Simulation summary

crystal & space group & system & functional & substitution energy E$_{sub}$ [eV] \\
\hline
Ir$_{3}$Pt & I4/mmm, #139 & Cu substitutional on Pt, sublattice concentration 1/8 & PBEsol & 0.23 \\